Task: estimate the r²SCAN result for Ca2InSn2 (space group P4/mbm).
Answer: bulk modulus B$_{0}$ 42 GPa

Q: What does r²SCAN give for Cs2TiP4O13 (space group P-1)?
A: The bulk modulus B$_{0}$ is 28 GPa.